First-principles data

tetragonal La-Co-Ir-Sn compound LaCoIrSn2 (P4/nmm) by r²SCAN → mean Bader charge on lanthanum atoms 1.57 e, mean Bader charge on cobalt atoms -0.56 e, mean Bader charge on iridium atoms -1.03 e, mean Bader charge on tin atoms 0.01 e
orthorhombic zirconium antimonide Zr2Sb (Pnma) by r²SCAN → density of states at the Fermi level with spin-orbit coupling 0.72 per eV per atom
trigonal cesium bismuth tin chloride CsBiSnCl6 (P312) by r²SCAN+rVV10 → V/N 37.0 Å^3/atom
tetragonal NaMg4As3O12 (I-42d) by r²SCAN → main component Vzz of the EFG tensor at Na 0.62 ×10²¹ V/m², electric field gradient asymmetry η at the sodium nucleus 0.00, magnitude of e²qQ/h at the Na site 1.55 MHz, highest ν_NQR(Na) 0.777 MHz
hexagonal Ru6LaGe3Si (P-6m2) by r²SCAN → enthalpy of formation -0.42 eV/atom
rhombohedral Pd-Zn-Al compound Pd3Zn2Al2 (R-3m) by r²SCAN → main component Vzz of the EFG tensor at Zn -4.45 ×10²¹ V/m², electric field gradient asymmetry η at the zinc nucleus 0.00, magnitude of e²qQ/h at the Zn site 13.1 MHz, highest ν_NQR(Zn) 3.94 MHz, main component Vzz of the EFG tensor at Al 2.71 ×10²¹ V/m², electric field gradient asymmetry η at the aluminum nucleus 0.00
CaTmCuSe2S (Cmcm) by r²SCAN → electron effective mass m* 0.61 m_e
trigonal silver bismuth telluride AgBi4Te7 (P-3m1) by r²SCAN+rVV10 → number of 4d electrons per silver atom in filled states 9.8, EF-referenced center of mass of the occupied Ag 4d partial DOS -4.03 eV, number of 6s electrons per bismuth atom in filled states 1.9, EF-referenced center of mass of the occupied Bi 6s partial DOS -10.83 eV, number of 6p electrons per bismuth atom in filled states 2.6, number of 5s electrons per tellurium atom in filled states 1.9
tetragonal palladium platinum antimonide Pd4PtSb2 (P4/mmm) by r²SCAN → number of 5p electrons per antimony atom in filled states 3.2, EF-referenced center of mass of the occupied Sb 5p partial DOS -4.66 eV
tetragonal Ti-Rh-Sn compound Ti2RhSn (P4/mmm) by r²SCAN → average Bader volume of Ti 11.5 Å³, average Bader volume of Rh 22.1 Å³, average Bader volume of Sn 21.8 Å³
La2MgSn2 (P4/mbm) by r²SCAN → wavelength of the reflectance dip 520 nm, minimum reflectance of the dip 47 %
Y2Pt4Ge3Si (P-4m2) by r²SCAN → closest Pt–Ge contact distance 2.44 Å, closest Pt–Si contact distance 2.44 Å, closest Y–Ge contact distance 3.24 Å
orthorhombic nickel palladium silicide NiPdSi2 (Pmc21) by r²SCAN → imaginary part of the dielectric constant due to interband transitions at 0.5 eV 49, imaginary part of the dielectric constant due to interband transitions at 0.75 eV 26, imaginary part of the dielectric constant due to interband transitions at 1 eV 18, imaginary part of the dielectric constant due to interband transitions at 1.25 eV 13, imaginary part of the dielectric constant due to interband transitions at 1.5 eV 15, imaginary part of the dielectric constant due to interband transitions at 2 eV 19
monoclinic potassium yttrium actinium selenide K3Y2AcSe6 (C2/m) by r²SCAN+rVV10 → number of 3p electrons per potassium atom in filled states 6.0, K 3p-band center vs. VBM (occupied states) -12.96 eV, number of 4d electrons per yttrium atom in filled states 1.7, number of 6d electrons per actinium atom in filled states 1.8, number of 5f electrons per actinium atom in filled states 0.5, Ac 5f-band center vs. VBM (occupied states) -2.08 eV
RbYCuBr5 (C2/c) by HSE06 → calculated minimum direct band gap 3.59 eV, calculated Eg (with SOC) 3.57 eV
tetragonal La-Pt-Ga-Sn compound La2Pt3Ga4Sn (P-4m2) by r²SCAN → average Bader volume of La 21.8 Å³, average Bader volume of Pt 25.5 Å³, average Bader volume of Ga 15.2 Å³, average Bader volume of Sn 22.6 Å³